Q: What does PBE give for a film with its surfaces parallel to the (111) planes of gold (Au) (~12 Å thick, outermost Au replaced by Pd)?
A: The WF is 5.19 eV.

Q: What does MACE-MPA-0 (machine-learned potential) give for Al substituting for V in a sheet of VSe2 (under +1.6% of biaxial strain in its plane, 1 in 12) (remark: not the ground state)?
A: The substitutional energy is 0.78 eV.

Task: estimate the PBEsol result for CCOC (Ca2CuO2Cl2) [I4/mmm].
Answer: electronic DOS in a window of about ±0.2 eV centered on the Fermi energy 0.120 states/eV per atom

Q: What does PBE give for a substitutional Sn impurity at the Al site in Sc2LaAlO6 [R3] (substituted fraction x = 1/4)?
A: The substitutional energy is 4.34 eV.